Simulation summary

[r2SCAN+rVV10] freestanding (-111)-oriented monoclinic HfO2 (P21/c) thin film with a thickness of 6 cation layers, unpassivated, 44 Å² cell containing 2 Gd_Hf and 1 oxygen vacancy, dopants in the first cation layer at the surface (remark: not checked against measurements): energy of solution of bixbyite Gd2O3 with formation of monoclinic HfO2 = -0.468 eV per Gd, E_vac offset change vs. undoped film (dopant-side face − far face) = -1.18 eV
[r2SCAN+rVV10] polar o-phase (Pca21) ZrO2 (100) film with 6 layers of metal ions and vacuum on both sides, polar axis ∥ c, uncapped, 1×2 cell, Zr-site Gd doping in the first subsurface cation plane, 2 Gd and 1 O vacancy per 51 Å² (remark: not checked against measurements; the doped film is only metastable): energy of solution of bixbyite Gd2O3 with formation of monoclinic ZrO2 = 0.520 eV per Gd, E_vac offset change vs. undoped film (dopant-side face − far face) = -0.40 eV